crystal  system  method  remark  result
hydroxylated monoclinic HfO2(-111), with 2.3 terminal OH and 2.3 bridging OH per nm²  Si atom (in C3H9Si; bonded to 3 C, and to O of the surface) of the adsorbed product of the step O-H* + SiMe3(NMe2) → O-SiMe3* + HNMe2, coverage 0.76 per nm²  r²SCAN+rVV10  the product may have lower forms  shortest bond length Si-C 1.86 Å; longest bond length Si-C 1.88 Å; bond length Si-O (to the surface) 1.66 Å; height above the adsorbate-free surface's top heavy atom 1.0 Å
bare Co(0001)  Si atom (in C2H6Si; bonded to 2 C, and to 2 Co of the surface) of the adsorbed product of the step SiMe3* → SiMe2* + Me* (earlier: SiMe3(NMe2) dissociates at its bond to NMe2), coverage 1.19 per nm²  r²SCAN+rVV10  the product may have lower forms  shortest bond length Si-C 1.89 Å; longest bond length Si-C 1.90 Å; shortest bond length Si-Co (to the surface) 2.28 Å; longest bond length Si-Co (to the surface) 2.29 Å; height above the adsorbate-free surface's top heavy atom 1.9 Å
pristine Mo(110)  Si atom (in C3H9Si; bonded to 3 C, and to 3 Mo of the surface) of the adsorbed product of the step SiMe3(NMe2) → SiMe3* + NMe2*, coverage 0.89 × 10¹⁴ cm⁻²  r²SCAN+rVV10  the product may have lower forms  shortest bond length Si-C 1.90 Å; longest bond length Si-C 1.92 Å; shortest bond length Si-Mo (to the surface) 2.63 Å; longest bond length Si-Mo (to the surface) 2.77 Å; height above the adsorbate-free surface's top heavy atom 2.2 Å
H/4H-SiC(0001) (1 ML, atop Si)  surface Si atom (bonded to 3 C, and to Mo of the adsorbate; level with the adsorbate-free surface's top heavy atom) beside the adsorbed product of the step Si-H* + MoO2Cl2 → Si-MoO2Cl* + HCl, coverage 1.02 × 10¹⁴ cm⁻²  r²SCAN+rVV10  the product may have lower forms  shortest bond length Si-C 1.89 Å; longest bond length Si-C 1.90 Å; bond length Si-Mo (to the adsorbate) 2.69 Å
clean surface of InGaZnO4 in the amorphous phase  Si atom (in C3H9Si; bonded to 3 C, and to O of the surface) of reacted SiMe3Cl (split into C3H9Si (on O) and Cl (on Zn)), coverage 0.86 × 10¹⁴ cm⁻²  r²SCAN+rVV10  one small patch, and a learned potential made the glass; other products may be lower  shortest bond length Si-C 1.85 Å; longest bond length Si-C 1.86 Å; bond length Si-O (to the surface) 1.70 Å; height above the adsorbate-free surface's top heavy atom 0.9 Å
bare AlN(10-10)  Si atom (bonded to 3 C and Cl) of intact adsorbed SiMe3Cl, coverage 1.08 per nm²  r²SCAN+rVV10  at best metastable, as a reacted form is lower  shortest bond length Si-C 1.85 Å; longest bond length Si-C 1.86 Å; bond length Si-Cl 2.17 Å; height above the adsorbate-free surface's top heavy atom 3.5 Å
pristine W(110)  Si atom (in C3H9Si; bonded to 3 C, and to 3 W of the surface) of the adsorbed product of the step SiMe3(NMe2) → SiMe3* + NMe2*, coverage 0.88 × 10¹⁴ cm⁻²  r²SCAN+rVV10  the product may have lower forms  shortest bond length Si-C 1.90 Å; longest bond length Si-C 1.92 Å; shortest bond length Si-W (to the surface) 2.62 Å; longest bond length Si-W (to the surface) 2.77 Å; height above the adsorbate-free surface's top heavy atom 2.2 Å
clean, distorted cubic TaN(100) surface  Si atom (in C3H9Si; bonded to 3 C, and to N of the surface) of reacted SiMe3(NMe2) (split into C3H9Si (on N) and C2H6N (on Ta)), coverage 0.65 × 10¹⁴ cm⁻²  r²SCAN+rVV10  the thin slab distorts; the surface is metastable, as it has a lower form; other products may be lower  shortest bond length Si-C 1.87 Å; longest bond length Si-C 1.90 Å; bond length Si-N (to the surface) 1.77 Å; height above the adsorbate-free surface's top heavy atom 2.1 Å
ZrO2(-111) (monoclinic, clean surface)  Si atom (in C3H9Si; bonded to 3 C, and to O of the surface) of reacted SiMe3(NHSiMe3) (split into C3H9Si (on O) and C3H10NSi (on Zr)), coverage 0.75 × 10¹⁴ cm⁻²  r²SCAN+rVV10  other products may be lower  shortest bond length Si-C 1.86 Å; longest bond length Si-C 1.88 Å; bond length Si-O (to the surface) 1.66 Å; height above the adsorbate-free surface's top heavy atom 1.8 Å
pristine Rh(111)  Si atom (bonded to 3 C and Cl) of intact adsorbed SiMe3Cl, coverage 1.01 × 10¹⁴ cm⁻²  r²SCAN+rVV10  at best metastable, as a reacted form is lower  shortest bond length Si-C 1.85 Å; longest bond length Si-C 1.86 Å; bond length Si-Cl 2.14 Å; height above the adsorbate-free surface's top heavy atom 3.8 Å
bare, unpassivated (0001) surface of the α polymorph of Al2O3  Si atom (bonded to 2 C and 2 N) of intact adsorbed SiMe2(NMe2)2, coverage 0.73 × 10¹⁴ cm⁻²  r²SCAN+rVV10  at best metastable, as a reacted form is lower  shortest bond length Si-C 1.85 Å; longest bond length Si-C 1.88 Å; shortest bond length Si-N 1.86 Å; longest bond length Si-N 1.87 Å; height above the adsorbate-free surface's top heavy atom 2.8 Å
clean GaAs(110) surface  Si atom (in C3H9Si; bonded to 3 C, and to As of the surface) of the adsorbed product of the step SiMe3(NMe2) → SiMe3* + NMe2*, coverage 0.74 × 10¹⁴ cm⁻²  r²SCAN+rVV10  the product may have lower forms  shortest bond length Si-C 1.86 Å; longest bond length Si-C 1.87 Å; bond length Si-As (to the surface) 2.38 Å; height above the adsorbate-free surface's top heavy atom 1.8 Å
zinc-blende ZnS(110), with one H2S for each top Zn, a third of them split into SH and H  Si atom (in C3H9Si; bonded to 3 C, and to S of the surface) of the adsorbed product of the step S-H* + SiMe3(NMe2) → S-SiMe3* + HNMe2, coverage 0.82 × 10¹⁴ cm⁻²  r²SCAN+rVV10  the surface is metastable, as it has a lower form; the product may have lower forms  shortest bond length Si-C 1.85 Å; longest bond length Si-C 1.86 Å; bond length Si-S (to the surface) 2.22 Å; height above the adsorbate-free surface's top heavy atom 1.8 Å
SiO2 (amorphous, 4.1 surface OH per nm²)  Si atom (in C3H9Si; bonded to 3 C, and to O of the surface) of the adsorbed product of the step O-H* + SiMe3Cl → O-SiMe3* + HCl, coverage 0.69 × 10¹⁴ cm⁻²  r²SCAN+rVV10  one small patch, and a learned potential made the glass; the surface is metastable, as it has a lower form; the product may have lower forms  shortest bond length Si-C 1.85 Å; longest bond length Si-C 1.87 Å; bond length Si-O (to the surface) 1.65 Å; height above the adsorbate-free surface's top heavy atom 0.6 Å
(2×1)-reconstructed Si(100) surface with each dimer atom capped by one F  Si atom (in C3H9Si; bonded to 3 C, and to F of the surface) of reacted SiHMe3 (split into C3H9FSi (with F from the slab, with no bond to the surface) and H (on Si)), coverage 0.85 × 10¹⁴ cm⁻²  r²SCAN+rVV10  other products may be lower  shortest bond length Si-C 1.85 Å; longest bond length Si-C 1.86 Å; bond length Si-F (to the surface) 1.64 Å; height above the adsorbate-free surface's top heavy atom 2.1 Å